Calculated properties

The (1 0 0) surface plane of Pd3InSn (C2/m) (19.4 Å thick) was studied in PBEsol, where its density of states within about 0.2 eV of the Fermi energy equals 0.327 states/eV per atom.
The (1 0 1) surface plane of Zr4CoGa (P4/mcc) (8.3 Å thick) was studied in vdW-DF3-opt1, where its density of states within about 0.2 eV of the Fermi energy equals 1.298 states/eV per atom.